Computed values

CaAlB3O7 (space group Cmme) by DFT (r2SCAN) (remark: without LO-TO splitting) => highest zone-center phonon 1242 cm-1
tetragonal Li2VF6 (space group P4_2/mnm) by r2SCAN+U => energy above hull 0.0 meV/atom, density 3.19 g/cm³
rhombohedral tristrontium tungstate (Sr3WO6) (space group R-3), at T = 600 K by DFT (r2SCAN) => frequency below which heat is carried in 100 nm grains (50%) 50 cm-1, frequency below which heat is carried in 100 nm grains (90%) 146 cm-1
K3BeF5 (space group I4/mcm) by DFT (r2SCAN) (remark: without LO-TO splitting) => highest zone-center phonon 840 cm-1